crystal & symmetry & system & functional & result \\
\hline
GaNaSi & P4/nmm & - & GGA-PBEsol & density 3.257 g cm⁻³; mean distance to the closest neighbouring atom 2.748 Å; lattice parameter a 4.115 Å; c 7.274 Å; average distance from the Ga site to its 4 nearest neighbors 2.570 Å \\
Nb$_3$Ta$_2$Ti & P4/mmm & -3% uniaxial strain along [110] & GGA-PBEsol & calculated E$_g$ 0.00 eV \\
L12 Ir$_3$Ta & - & - & r²SCAN & DOS within ~0.2 eV of E$_F$ 0.309 states/eV per atom; mean Fermi speed 6.701 10⁵ m/s \\
ScAlN2 & R-3m & at 8 GPa & GGA-PBEsol & lowest ω$_{opt}$(Γ) (< 0 if imaginary) 235.4 cm⁻¹; average ε$_∞$ 8.036; n$_{avg}$ (long-wavelength limit, mean over directions) 2.835; extraordinary minus ordinary refractive index -0.024 \\